Q: What does PBEsol+DMFT at 600 K with a fixed double counting, paramagnetic give for TiFeSi (Pnma, No. 62) (double counting: fixed, bands: pbesol, kelvin: 600)?
A: The paramagnet's gap by DMFT is 0.0 eV, the mass enhancement by DMFT is 1.30, the electronic heat capacity coefficient γ by DMFT, per formula unit is 3.0 mJ/(mol K²), the paramagnet's largest lasting local moment along one axis by DMFT is 0.10 μB and the largest instantaneous local moment along one axis by DMFT is 1.68 μB.